Q: What does r2SCAN meta-GGA give for the (11-20) surface of Ti2InS (space group R3m) (8.4 Å film) (remark: doubtful: it includes the strain energy of another functional's geometry)?
A: The surface energy per unit area is 1.3 J/m².

Task: estimate the r2SCAN meta-GGA result for the (101) face of tetragonal FePt4Pd (space group P4/mmm, No. 123) (10.6 Å thick film).
Answer: net magnetic moment μ 0.7 μ_B/atom

Q: What does r2SCAN+D3(BJ)-ATM give for the neutral tin vacancy (site 3 of 3) in trigonal Sn3Ge12Si (space group P3m1, No. 156) (48-atom simulation cell, with respect to the elemental phases)?
A: The formation enthalpy is 2.2 eV.

Q: What does DFT (PBEsol) give for triclinic CoPd2Ge8 (space group P-1, No. 2)?
A: The electronic DOS in a window of about ±0.4 eV centered on the Fermi energy is 0.387 states/eV per atom.

Task: estimate the DFT (PBEsol) result for the (100) face of tetragonal Tl2HgGeTe4 (space group I-42m, No. 121) (12.5 Å thick film).
Answer: IP 5.0 eV

Q: What does WC give for the neutral oxygen vacancy in cubic Cs3SO4F (space group P-43m, No. 215) (36-atom simulation cell, with respect to the elemental phases) (remark: doubtful: it includes the strain energy of another functional's geometry)?
A: The formation enthalpy is 3.0 eV.

Q: What does vdW-DF2 give for Co substituting for Ni (site 3 of 5) in FePtNi5 (space group R3m) (20% Co)?
A: The electronic DOS in a window of about ±0.4 eV centered on the Fermi energy is 1.159 states/eV per atom, the spin polarization near the Fermi level is -62.11 %, the total spin magnetic moment of the cell is 7.088 μ_B and the largest atomic spin magnetic moment is 2.599 μ_B.

Q: What does PET-OMAD-S (machine-learned potential) give for monoclinic BaCa4TeSe4 (space group C2/m, No. 12)?
A: The volume is 28 A^3/atom.

Q: What does EAM (force field) give for Ni3Pt (space group P63/mmc)?
A: The elastic tensor component C44 is 55.53 GPa, the ν_VRH is 0.358, the longitudinal sound speed in the polycrystalline material is 4.618 km/s, the shear sound speed (polycrystalline) is 2.170 km/s and the Debye characteristic temperature from elastic data is 322.9 K.

Q: What does SCAN+rVV10 give for nitrogen incorporated on the sulfur sublattice in a sheet of NiSeS (x_N = 12.5%) (remark: doubtful)?
A: The work function is 5.2 eV.

Task: estimate the r2SCAN meta-GGA result for tetragonal Ca4MnCu5Ni2As8 (space group I-42m, No. 121).
Answer: ρ_calc 5.932 g/cm3, average nearest-neighbor distance 2.571 Å, cell length a 5.909 Å, lattice constant c 20.04 Å, Cu–neighbour distance averaged over the 4 closest atoms 2.453 Å and Mn–neighbour distance averaged over the 4 closest atoms 2.460 Å

Q: What does HSE06 hybrid DFT give for the (110) surface of HgF2 (space group Fm-3m) (21.5 Å film)?
A: The calculated min. direct gap is 2.785 eV.

Task: estimate the N12 result for selenium incorporated on the iodine sublattice (site 2 of 4) in orthorhombic MoI3 (space group Pmmn, No. 59) (1/24 substitution).
Answer: total spin magnetic moment of the cell 0.989 μ_B

Q: What does r2SCAN+D3(BJ) give for Pt2Te2Se5S3 (space group P1)?
A: The electronic DOS in a window of about ±0.4 eV centered on the Fermi energy is 0.210 states/eV per atom, the Hill-averaged shear modulus GH is 16.81 GPa, the Young's modulus (Voigt–Reuss–Hill average) is 42.62 GPa, the largest normal-mode wavenumber at the simulation cell's Brillouin-zone center is 291.5 cm⁻¹, the ν_VRH is 0.267 and the longitudinal sound speed in the polycrystalline material is 2.825 km/s.

Task: estimate the r2SCAN meta-GGA result for the (100) face of orthorhombic La3Al2Sn2 (space group Immm, No. 71) (8.8 Å thick film).
Answer: calculated band gap 0.0 eV

Task: estimate the rVV10 result for tetragonal Zr2GaSb3 (space group P-4m2, No. 115).
Answer: electronic DOS in a window of about ±0.4 eV centered on the Fermi energy 0.419 states/eV per atom

Task: estimate the r2SCAN meta-GGA result for rubidium incorporated on the barium sublattice in rhombohedral Ba3NiO4 (space group R-3c, No. 167) (1/12 substitution).
Answer: total spin magnetic moment of the cell 9 μ_B and largest atomic spin magnetic moment 1.517 μ_B

In experiments on PuSb (Fm-3m), the formation enthalpy is -150 kJ/mol (298 K).
Task: estimate the MACE-MPA-0 (machine-learned potential) result for PuSb (space group Fm-3m).
Answer: formation energy -0.7 eV per atom

Task: estimate the PET-OMAD-S (machine-learned potential) result for monoclinic SrInClBr2 (space group P21/m, No. 11).
Answer: lowest zone-centre optic mode frequency (negative when imaginary) 27.53 cm⁻¹

Task: estimate the HISS result for the neutral tantalum vacancy (4-fold site) in tetragonal BaTa5O8 (space group P4/m, No. 83) (periodic cell with 28 atoms).
Answer: electronic DOS in a window of about ±0.4 eV centered on the Fermi energy 0.173 states/eV per atom

Task: estimate the HSE06 hybrid DFT result for AlB2P2As (space group I-4m2).
Answer: calculated band gap 1.3 eV

Task: estimate the r2SCAN meta-GGA result for monoclinic RbBr2Cl (space group Cm, No. 8) (remark: doubtful).
Answer: mh* (harmonic average over directions) 2.203 m_0

Q: What does r2SCAN meta-GGA give for hexagonal NbSe2 (space group P63/mmc, No. 194)?
A: The electronic DOS in a window of about ±0.4 eV centered on the Fermi energy is 0.603 states/eV per atom.

Task: estimate the r2SCAN+rVV10 result for manganese incorporated on the silicon sublattice (site 4 of 5) in monoclinic Sn7Si5 (space group Pm, No. 6) (1/10 substitution) (remark: doubtful: the moment doesn't fit the electron count, so bands are partly filled on this k-mesh).
Answer: total spin magnetic moment of the cell 3.667 μ_B and largest atomic spin magnetic moment 3.904 μ_B

Q: What does r2SCAN meta-GGA give for C substituting for N (site 2 of 6) in HfTi7Al2N6 (space group P3m1) (4.17% C) (remark: doubtful)?
A: The total spin magnetic moment of the cell is 0.996 μ_B.

Task: estimate the DFT (PBEsol) result for orthorhombic CaPtAl (space group Pnma, No. 62).
Answer: electronic DOS in a window of about ±0.4 eV centered on the Fermi energy 0.510 states/eV per atom

Q: What does r2SCAN meta-GGA give for rhombohedral Cs3Rb2AuBi2 (space group R-3m, No. 166)?
A: The elastic tensor component C44 is 3.40 GPa, the ν_VRH is 0.307, the longitudinal sound speed in the polycrystalline material is 2.029 km/s, the shear sound speed (polycrystalline) is 1.070 km/s and the Debye characteristic temperature from elastic data is 99.80 K.

Q: What does r2SCAN meta-GGA give for La2Mo2C3 (space group C2/m)?
A: The formation energy is -0.3 eV per atom.

Task: estimate the PET-OMat-S (machine-learned potential) result for the (001) face of orthorhombic SrCuSn2 (space group Cmcm, No. 63) (9.0 Å thick film).
Answer: surface energy per unit area 0.6 J/m²

Q: What does rVV10 give for a neutral tin antisite on the magnesium site (site 2 of 3) in monoclinic Mg3Sn5O8 (space group Pm, No. 6) (periodic cell with 32 atoms)?
A: The calculated max. energy gap near EF is 0.316 eV and the calculated E_gap (HOMO-LUMO) is 0.263 eV.

Task: estimate the r2SCAN meta-GGA result for the (010) face of orthorhombic Ti2Ni2GeSi (space group Pmc21, No. 26) (7.0 Å thick film).
Answer: surface energy per unit area 2.4 J/m²

Q: What does PBEsol+D3(BJ) give for Ge substituting for Ga in NaGaTe2 (space group I-42d) (1 in 8) (remark: doubtful: the moment doesn't fit the electron count, so bands are partly filled on this k-mesh)?
A: The calculated max. energy gap near EF is 0.706 eV and the calculated E_gap (HOMO-LUMO) is 0.000 eV.